Calculated properties

crystal & case & functional & valence band maximum below the vacuum level [eV] & measured \\
\hline
low cristobalite (SiO₂) & (001) face, 7.0 Å thick & HSE06 hybrid DFT & 9.29 & SiO2 (amorphous): ionisation energy 9.4 eV \\